{"formula": "Cd2CsSe4Y", "sg": "P3m1", "xc": "r²SCAN", "theoretical band-gap energy [eV]": 1.84}